Calculated properties

[DFT-PBE] LaAl3O6 (R3): enthalpy of formation = -2.99 eV atom⁻¹
[PET-OMAD-S (machine-learned potential)] RuCuGa (I4mm): enthalpy of formation = -0.03 eV atom⁻¹